Calculated properties

stishovite (SiO2) (space group P42/mnm), (001) surface, 4.0 Å film
functional: DFT (PBE)
ionization potential: 7.0 eV
measured: SiO2 (amorphous): ionisation energy 9.4 eV

ordered Cd0.75Hg0.25Te (space group Cm, No. 8), (010) slab, slab thickness = 4.6 Å
functional: DFT (PBEsol)
ionization potential: 5.4 eV

YLaS3 (space group P3m1, No. 156), (11-20) slab, slab thickness = 9.0 Å
functional: DFT (PBEsol)
ionization potential: 4.9 eV

C (space group Fd-3m), (110) surface, 5.0 Å film, hydrogen-capped
functional: DFT (PBE)
ionization potential: 3.5 eV

ordered YGa0.5Al0.5N2 (space group Cm, No. 8), (010) slab, slab thickness = 3.5 Å
functional: HSE06@PBE
ionization potential: 4.5 eV

wurtzite AlAs, (11-20) slab, slab thickness = 12.0 Å
functional: PBE+D3(BJ)-ATM
ionization potential: 5.4 eV
measured: AlAs (F-43m): ionisation energy 6 eV

BiNaTe2 (space group R3m, No. 160), (11-20) slab, slab thickness = 10.5 Å
functional: DFT-LDA
ionization potential: 5.2 eV

BiSbSe3 (space group Cc, No. 9), (010) slab, slab thickness = 7.5 Å
functional: DFT (PBE)
ionization potential: 4.8 eV

Al2NP (space group P3m1), (11-20) surface, 10.5 Å film
functional: HSE06 hybrid DFT
ionization potential: 5.4 eV

WSiO4 (space group I41md), (110) surface, 6.5 Å film
functional: DFT (PBEsol)
ionization potential: 4.8 eV

HfSnO4 (space group Cmmm, No. 65), (100) slab, slab thickness = 10.2 Å
functional: LAK
ionization potential: 7.5 eV

alpha-TiCl3 (space group R-3), sheet, 1 layer
functional: r2SCAN+rVV10
ionization potential: 5.6 eV

ordered ZnSe0.5S0.5 (space group Pmn21, No. 31), (100) slab, slab thickness = 5.8 Å
functional: DFT (PBEsol)
ionization potential: 6.1 eV

ordered LiTa0.5Nb0.5O3 (space group Amm2, No. 38), (010) slab, slab thickness = 13.1 Å
functional: DFT (PBEsol)
ionization potential: 7.7 eV

ordered Si0.5Sn0.5 (space group Pmm2, No. 25), (100) slab, 6.3 Å layer with hydrogen surface passivation
functional: DFT (PBEsol)
ionization potential: 4.7 eV

MoSeTe, neutral tellurium vacancy (VTe) in a sheet, periodic cell with 36 atoms
functional: DFT (PBE)
remark: doubtful
ionization potential: 5.5 eV